First-principles data

InMoN2 (space group Pmm2) by PET-MAD-S 1.6 (machine-learned potential) (remark: doubtful: it relaxed to a cell whose proportions differ from the given one's by over 8%) -> V/N 13 Å³/atom